First-principles data

| Formula | Space group | Method | Calculated electronic band gap [eV] |
|---|---|---|---|
| KLaTi2O6 | P4/mmm | DFT-PBE | 1.76 |